Simulation summary

Task: estimate the r²SCAN molecular dynamics result for the recoil ejection of F from the surface of bare buckled-dimer Ge(100)-p(2×2) + F (6.3 nm⁻²) (kick along the outward normal to the F atom, which has 1 F-Ge bond to the surface and is outermost, 1.28 nm² cell at 0 K, one trajectory after a recoil of 5.165 eV).
Answer: E_⊥(F) at t = 7.84 fs 3.71 eV, E_⊥(F) at t = 17.69 fs 2.08 eV, E_⊥(F) at t = 30.83 fs 1.14 eV, E_⊥(F) at t = 47.7 fs 0.70 eV and E_⊥(F) at t = 67.21 fs 0.50 eV